Formula  Symmetry  Functional  Remark  Ba₃GeO–Ba₃SiO mixing energy (I4/mcm endmembers as reference) [meV atom⁻¹]
Ba6SiGeO2  I-42m  LDA  doubtful: it includes the strain energy of another functional's geometry  0.604